Task: estimate the LAK on r2SCAN geometries result for an In atom (bonded to 5 O; 3.82 Å from the defect) at an O vacancy (charge +2; the missing O was bonded to 3 In and 1 Zn; nearest metals In at 2.0 Å, Zn at 2.3 Å, In at 2.4 Å, In at 2.7 Å and In at 3.5 Å) in indium zinc oxide (amorphous, 1 In per 3 Zn) (remark: such values missed their lab check, which had only other elements; a learned potential made the glass; includes a lasting rearrangement of the glass).
Answer: quadrupole coupling C_Q of ¹¹⁵In 283 MHz

Task: estimate the hybrid DFT (HSE06) result for near-interfacial V_O defect containing 2 added H atoms, a-HfO2 on a-InGa3Zn2O8 (0.7 Å from interface 1 on the amorphous InGa3Zn2O8 side) (remark: one site in one model; one charge is only metastable; the glass itself may hold the carrier; the passivant doesn't stay bonded at the defect; includes a wider rearrangement of the stack; this method missed its lab check).
Answer: transition level above valence band of amorphous InGa3Zn2O8 (+4/+2) 3.04 eV

Q: What does rev-vdW-DF2 give for the reaction Ru(chd)(CO)3(g) + Al(C2H5)3(g) → RuAl(s) + chd(g) + 3 C2H4(g) + 3 CO(g) + 3/2 H2(g) (chd: 1,3-cyclohexadiene) (remark: this method missed its lab check, putting depositions too far uphill)?
A: The electronic reaction energy is 4.19 eV, the reaction free energy with each gas at 1 bar (200 °C) is -0.64 eV, the reaction free energy with each gas at 1 bar (300 °C) is -1.52 eV and the reaction free energy with each gas at 1 bar (400 °C) is -2.38 eV.

Task: estimate the hybrid DFT (HSE06) result for an interstitial K atom next to Si-site Al (K_i–Al_Si) in low quartz (silica) (charge +1, spin 1/2, about C1 symmetry, nucleus: Si with 4 O at 1.59 to 1.67 Å, 1.67 Å from the atom with the most spin) (remark: HSE06, which gave the structure, may spread the hole too far; the isotropic part lacks core polarization).
Answer: principal ²⁹Si hyperfine value (smallest in size) 19.6 MHz, principal ²⁹Si hyperfine value (middle in size) 22.0 MHz and principal ²⁹Si hyperfine value (largest in size) 22.2 MHz

Q: What does DD-PBE0 on HSE06 geometries give for N-site Sb (SbN) in aluminum nitride (charge -1, spin 1/2, about Cs symmetry, nucleus: Al with 4 N at 1.90 to 1.94 Å, 3.24 Å from the atom with the most spin) (remark: the isotropic part lacks core polarization)?
A: The isotropic ²⁷Al hyperfine coupling a is 40.4 MHz and the axial ²⁷Al hyperfine coupling b (A∥ = a + 2b) is 1.15 MHz.

Q: What does r2SCAN+rVV10 on r2SCAN geometries give for one impact of a neutral 50 eV Ar atom on uncovered Ru(0001) substrate (normal incidence, impact line 0.77 Å from a top Ru atom and 1.30 Å from another Ru atom 2.0 Å below the top, slab at 0 K, at peak force on the projectile) (remark: not checked against measurements; one trajectory, not a mean)?
A: The potential energy (relative to the slab at rest and the projectile far away) is 27.64 eV.

Task: estimate the DD-PBE0 result for O vacancy in amorphous In–Ga–Zn–O with a cation ratio In:Ga:Zn of 2:1:1 (32 sampled electron trap sites, EF at the CBM) (remark: a learned potential made the glass; not checked against measurements).
Answer: share of sites whose stable charge is 0 53 % and share of sites whose stable charge is +2 47 %

Task: estimate the rev-vdW-DF2 with HSE06 band edges result for In-site As (AsIn) in indium aluminum phosphide InAlP2 (P-4m2, #115) (chemical potentials referenced to the elemental phases) (remark: not checked against measurements).
Answer: formation energy with Fermi level in mid gap 1.71 eV and most stable charge with Fermi level in mid gap 0.00 e

Task: estimate the r2SCAN+rVV10 result for the etch step (*N)2(*NH)SiF + HF(g) + HF(g) → (*N)(*NH)SiF2 + *NH + HF(g) (HF breaking the Si-N back bond (to *N), with a second HF as the proton's relay) on β-Si3N4(0001) with 6.0 × 10^14 cm⁻² NH2 and 6.0 × 10^14 cm⁻² NH (surface unit cell of 1.50 nm²) (remark: the saddle covers only part of the step).
Answer: zero-point correction to the activation barrier (from the adsorbed state) 0.00 eV and zero-point correction to the transition-state energy (relative to the separated reactants) 0.17 eV

Q: What does r2SCAN+rVV10//rev-vdW-DF2 give for the reaction H2* → 2 H* on Ru/Si-terminated CsCl-type RuSi(110) precovered with 8.2 Cl per nm² (0.97 nm² surface supercell) (remark: the same calculation in rev-vdW-DF2 missed its lab check on clean surfaces' barriers; the surface itself rearranges; the layer rearranges into a lower form than its reference; the layer has a lower arrangement that the search missed; the search may have missed a lower arrangement of the layer)?
A: The reverse activation barrier from the separately adsorbed products is 0.55 eV.

Q: What does hybrid DFT (HSE06) give for La-site Sn (SnLa) in hexagonal lanthanum oxide (charge 0, spin 1/2, about C3v symmetry, nucleus: La with 7 O at 2.35 to 2.78 Å, 6.43 Å from the atom with the most spin) (remark: this charge is never the stable one; the isotropic part lacks core polarization)?
A: The isotropic ¹³⁹La hyperfine coupling a is 8.27 MHz and the axial ¹³⁹La hyperfine coupling b (A∥ = a + 2b) is 0.26 MHz.

Q: What does DFT (r2SCAN) give for an O atom (bonded to 2 In and 2 Zn; 3.01 Å from the defect) at interstitial H (charge -1; as H on metal; nearest metals Zn at 1.6 Å, Zn at 1.7 Å, Zn at 3.2 Å, Zn at 3.2 Å and Zn at 3.2 Å) in amorphous In-Zn oxide (In:Zn = 1:2) (remark: such values missed their lab check; a learned potential made the glass; usually not the lowest form at this charge)?
A: The quadrupole coupling C_Q of ¹⁷O is -1.98 MHz and the field-gradient asymmetry η is 0.49.